Calculated properties

According to DFT-r2SCAN, orthorhombic Co2PdNi (110) (Pmmm, No. 47) (film thickness 6.2 Å) (remark: doubtful: it includes the strain energy of another functional's geometry) has a surface energy γ of 1.79 J m-2.
According to DFT-PBEsol, the (100) surface of Cs2NF (Imm2) (7.4 Å film) has a theoretical band gap of 0.67 eV.